Simulation summary

formula & symmetry & theory & remark & density of states within about 0.2 eV of the Fermi level [states/eV per atom] \\
\hline
Ta3TiC4 & Pm-3m & r2SCAN meta-GGA & doubtful & 0.277 \\